Q: What does r2SCAN meta-GGA give for a substitutional Be impurity at the Si site adjacent to an O interstitial (Be_Si–O_i) in 4H-carborundum (remark: Be_Si–O_i can rearrange into a lower defect; at or just beyond a band edge in HSE06)?
A: The transition level above valence band (+1/0) is -0.20 eV.

Task: estimate the DD-RSH-CAM result for a substitutional C impurity at the O site (CO) in zinkosite (zinc(II) sulfate) (on the 8d position, fractional coordinates 0.12, 0.07, 0.33) (remark: By its imaginary polar vibration the perfect crystal would distort at 0 K, and these numbers are for the undistorted form).
Answer: transition level above valence band (+2/+1) 4.63 eV, transition level below conduction band (+2/+1) 4.27 eV, transition level above valence band (+1/0) 4.84 eV, transition level below conduction band (+1/0) 4.06 eV, transition level above valence band (0/-2) 5.49 eV and transition level below conduction band (0/-2) 3.40 eV

Task: estimate the r2SCAN+rVV10 with HSE06 band edges result for H vacancy in C8H20Cl4N2Pb (space group P21/c) (site 4e at 0.48 0.71 0.28) (remark: further charges may be stable; By its imaginary polar vibration the perfect crystal would distort at 0 K, and these numbers are for the undistorted form).
Answer: transition level above valence band (+1/0) 0.68 eV, transition level below conduction band (+1/0) 3.21 eV, transition level above valence band (0/-1) 3.82 eV and transition level below conduction band (0/-1) 0.07 eV

Q: What does r2SCAN+rVV10 with HSE06 band edges give for a S self-interstitial (S_i) in rhombohedral TmCsS2 (space group R-3m, no. 166) (remark: further charges may be stable; 4f levels left out)?
A: The transition level above valence band (+2/0) is 0.44 eV, the transition level below conduction band (+2/0) is 2.57 eV, the transition level above valence band (0/-2) is 2.90 eV and the transition level below conduction band (0/-2) is 0.10 eV.

Task: estimate the r2SCAN with HSE06 band edges result for a substitutional Er impurity at the Li site (ErLi) in Na3As-type trilithium phosphide (2b position, fractional coordinates 0, 0, 0.25) (remark: further charges may be stable; 4f levels left out).
Answer: transition level above valence band (+2/+1) 1.16 eV, transition level below conduction band (+2/+1) 0.14 eV, transition level above valence band (+1/0) 1.27 eV and transition level below conduction band (+1/0) 0.04 eV

Q: What does r2SCAN with HSE06 band edges give for a substitutional Si impurity at the B site (SiB) in monoclinic RbZn4B3O9 (space group P2/c, no. 13) (at (x, y, z) = (0.19, 0.15, 0.95), Wyckoff 4g) (remark: further charges may be stable)?
A: The transition level above valence band (+1/-1) is 3.46 eV and the transition level below conduction band (+1/-1) is 1.31 eV.

Task: estimate the HSE06 hybrid DFT result for a H interstitial (H_i) in tetragonal InMg2AgS4 (space group I-42m, no. 121).
Answer: transition level above valence band (+1/-1) 2.17 eV and transition level below conduction band (+1/-1) 0.65 eV

Q: What does HSE06 hybrid DFT give for interstitial H in Sn5(BF4)F9 (space group P21/c)?
A: The transition level above valence band (+1/-1) is 2.88 eV and the transition level below conduction band (+1/-1) is 2.04 eV.

Task: estimate the HSE06 hybrid DFT result for a substitutional Al impurity at the Mg site (AlMg) in rhombohedral ZnMgSe2 (space group R3m, no. 160).
Answer: transition level above valence band (+1/0) 2.73 eV and transition level below conduction band (+1/0) 0.04 eV

Q: What does r2SCAN+rVV10 with HSE06 band edges give for a substitutional Dy impurity at the Cd site (DyCd) in cubic ZnCd3Se4 (space group P-43m, no. 215) (remark: 4f levels left out)?
A: The transition level above valence band (+1/0) is 1.68 eV and the transition level below conduction band (+1/0) is 0.02 eV.

Task: estimate the HSE06 hybrid DFT result for a substitutional O impurity at the S site (OS) in orthorhombic silver orthothiophosphate (Ag3PS4) (space group Pmn2_1, no. 31) (2a position with (x, y, z) = (0, 0.81, 0.16)).
Answer: transition level above valence band (0/-2) 1.99 eV and transition level below conduction band (0/-2) 0.25 eV

Task: estimate the DD-RSH-CAM result for Br vacancy in BiCdS2Br (space group C2/m) (remark: further charges may be stable).
Answer: transition level above valence band (+1/-1) 2.49 eV and transition level below conduction band (+1/-1) 0.38 eV

Q: What does HSE06 hybrid DFT give for interstitial Se in 2H-MoSeS (space group P63mc)?
A: The transition level above valence band (0/-2) is 1.33 eV and the transition level below conduction band (0/-2) is 0.03 eV.

Q: What does HSE06 hybrid DFT give for a B-on-Se antisite (BSe) in orthorhombic CuBSe2 (space group Pna2_1, no. 33) (4a position with (x, y, z) = (0.11, 0.14, 0.61)) (remark: further charges may be stable)?
A: The transition level above valence band (-1/-3) is 1.82 eV and the transition level below conduction band (-1/-3) is 0.78 eV.

Q: What does DD-RSH-CAM give for interstitial H in Zn2SnSe4 (space group I-4)?
A: The transition level above valence band (+1/-1) is 1.93 eV and the transition level below conduction band (+1/-1) is 0.21 eV.

Q: What does HSE06 hybrid DFT give for interstitial H in dehydroxylated pyrophyllite (Al2Si4O11) (space group P-1)?
A: The transition level above valence band (+1/-1) is 3.95 eV and the transition level below conduction band (+1/-1) is 2.17 eV.